Computed values

wurtzite ZnO (P63mc), Pt on Zn's site, charge -1, 1 unpaired electron, Pt relaxed off the site, no free-carrier scattering, 1e20 defects/cm³ / HSE06 (partly with r2SCAN force constants) + T-matrix and Boltzmann transport (remark: the same calculation in r2SCAN missed its lab check on dopants that give free carriers; the defect's scattering is probably a little low; leaves out scattering by the defect's spin or reorientation) / lattice thermal conductivity at 300 K (perpendicular to c) 22.7 W/(m K) / lattice thermal conductivity at 300 K (along c) 24.8 W/(m K)
monoclinic gallium oxide, Cr on the Ga site (Cr_Ga), Ga octahedral site, q=+1, 2 unpaired spins, no phonon scattering by free carriers, 1E20 cm-3, average over directions / r2SCAN + T-matrix and Boltzmann transport (remark: this method missed its lab check on dopants that give free carriers; the defect's scattering is probably a little low; leaves out scattering by the defect's spin or reorientation; the change in the bonds probably reaches beyond the atoms calculated) / lattice thermal conductivity at 300 K (free paths limited by boundaries to 20 nm) 5.66 W/(m K) / lattice thermal conductivity at 300 K (free paths limited by boundaries to 100 nm) 9.10 W/(m K) / lattice thermal conductivity at 300 K (free paths limited by boundaries to 1000 nm) 13.8 W/(m K)
MgO (Fm-3m), interstitial Cu, charge +2, 1 unpaired electron, no free-carrier scattering, 1e20 defects/cm³ / PBEsol (partly with r2SCAN force constants) + T-matrix and Boltzmann transport (remark: the same calculation in r2SCAN missed its lab check on dopants that give free carriers; the defect's scattering is probably a little low; leaves out scattering by the defect's spin or reorientation; may not be converged in the phonon mesh; rough, as an atom is too loosely held to be harmonic; sensitive to a small gap between the defect's levels) / lattice thermal conductivity at 300 K (with only the defect's force-constant change, as if it had no mass) 30.5 W/(m K)
bixbyite indium oxide (#206), Pb on the In site (Pb_In), C2 site of the In sublattice, net charge +1, 1x10^20 defects per cm^3, ignoring scattering by free electrons and holes / r2SCAN + T-matrix and Boltzmann transport (remark: this method missed its lab check on dopants that give free carriers) / lattice thermal conductivity at 300 K (with only the defect's mass change) 12.3 W/(m K)
wurtzite GaN (P63mc), B on N's site, charge -1, 1 unpaired electron, no free-carrier scattering, averaged over directions / PBEsol (partly with r2SCAN force constants) + T-matrix and Boltzmann transport (remark: the same calculation in r2SCAN missed its lab check on dopants that give free carriers; the defect's scattering is probably a little low; leaves out scattering by the defect's spin or reorientation; the change in the bonds probably reaches beyond the atoms calculated; from a small supercell, whose images affect the defect strongly) / lattice thermal conductivity at 300 K (1e17 defects/cm³) 224 W/(m K) / lattice thermal conductivity at 300 K (1e18 defects/cm³) 220 W/(m K) / lattice thermal conductivity at 300 K (1e19 defects/cm³) 190 W/(m K) / lattice thermal conductivity at 300 K (1e20 defects/cm³) 97.4 W/(m K) / lattice thermal conductivity at 300 K (1e21 defects/cm³) 28.9 W/(m K)
sapphire (alumina), C interstitial (C_i), q = -2, defect density 1×10²⁰ cm⁻³, without phonon-carrier scattering, orientational average / PBEsol (partly with r2SCAN force constants) + T-matrix and Boltzmann transport (remark: the same calculation in r2SCAN missed its lab check on dopants that give free carriers; the defect's scattering is probably a little low) / lattice thermal conductivity at 300 K (with only the defect's force-constant change, as if it had no mass) 25.9 W/(m K)
indium gallium zinc oxide (#160), Al interstitial (Al_i), orientationally averaged, ordered configuration, +3 charge state, without scattering by free carriers / HSE06 (partly with r2SCAN force constants) + T-matrix and Boltzmann transport (remark: the same calculation in r2SCAN missed its lab check on dopants that give free carriers; the defect's scattering is probably a little low; the real, disordered material conducts heat much less well) / lattice thermal conductivity at 300 K (1e17 defects/cm³) 24.6 W/(m K) / lattice thermal conductivity at 300 K (1e18 defects/cm³) 24.3 W/(m K) / lattice thermal conductivity at 300 K (1e19 defects/cm³) 22.4 W/(m K) / lattice thermal conductivity at 300 K (1e20 defects/cm³) 15.1 W/(m K) / lattice thermal conductivity at 300 K (1e21 defects/cm³) 6.94 W/(m K)
c-silicon, Cl substitutional (Cl_Si), defect charge +2, spin moment 1 μ_B, phonon-electron scattering not included / r2SCAN + T-matrix and Boltzmann transport (remark: this method missed its lab check on dopants that give free carriers; leaves out scattering by the defect's spin or reorientation; rough, as it's largely extrapolated to long waves; rough, as an atom is too loosely held to be harmonic; its structure depends on the supercell's size) / lattice thermal conductivity at 300 K (1e21 defects/cm³) 11.1 W/(m K)
tetragonal germanium dioxide, H interstitial (H_i), q = +1, defect density 1×10²⁰ cm⁻³, without phonon-carrier scattering, orientational average / HSE06 (partly with r2SCAN force constants) + T-matrix and Boltzmann transport (remark: the same calculation in r2SCAN missed its lab check on dopants that give free carriers; the defect's scattering is probably a little low) / lattice thermal conductivity at 300 K (with only the defect's force-constant change, as if it had no mass) 48.5 W/(m K)
wurtzite indium nitride (#186), Hf on the In site (Hf_In), q = +1, defect density 1×10²⁰ cm⁻³, without phonon-carrier scattering, orientational average / HSE06 (partly with r2SCAN force constants) + T-matrix and Boltzmann transport (remark: the same calculation in r2SCAN missed its lab check on dopants that give free carriers) / lattice thermal conductivity at 300 K (with only the defect's mass change) 92.3 W/(m K)
zinc-blende aluminum phosphide (#216), Zn interstitial (Zn_i), charge state +2, free-carrier scattering neglected, defect concentration 1 × 10²⁰ cm⁻³ / HSE06 (partly with r2SCAN force constants) + T-matrix and Boltzmann transport (remark: the same calculation in r2SCAN missed its lab check on dopants that give free carriers; the defect's scattering is probably a little low) / lattice thermal conductivity at 300 K (with only the defect's force-constant change, as if it had no mass) 70.8 W/(m K)
4H-silicon carbide, Al interstitial (Al_i), 4H, q = +1, n_def = 1×10²⁰ cm⁻³, without phonon-carrier scattering, isotropic average / HSE06 (partly with r2SCAN force constants) + T-matrix and Boltzmann transport (remark: the same calculation in r2SCAN missed its lab check on dopants that give free carriers; the defect's scattering is probably a little low; from a small supercell, whose images affect the defect strongly) / lattice thermal conductivity at 300 K (free paths limited by boundaries to 20 nm) 22.9 W/(m K) / lattice thermal conductivity at 300 K (free paths limited by boundaries to 100 nm) 47.1 W/(m K) / lattice thermal conductivity at 300 K (free paths limited by boundaries to 1000 nm) 93.1 W/(m K)
m-zirconia, As on the O site (As_O), threefold-coordinated O site, charge state +5, As relaxed off-site into an interstitial–vacancy-like configuration, free-carrier scattering neglected, directionally averaged / r2SCAN + T-matrix and Boltzmann transport (remark: this method missed its lab check on dopants that give free carriers; the defect's scattering is probably a little low; the host's anharmonic force constants fit less well than usual) / lattice thermal conductivity at 300 K (1e17 defects/cm³) 10.8 W/(m K) / lattice thermal conductivity at 300 K (1e18 defects/cm³) 10.7 W/(m K) / lattice thermal conductivity at 300 K (1e19 defects/cm³) 10.0 W/(m K) / lattice thermal conductivity at 300 K (1e20 defects/cm³) 7.06 W/(m K) / lattice thermal conductivity at 300 K (1e21 defects/cm³) 3.24 W/(m K)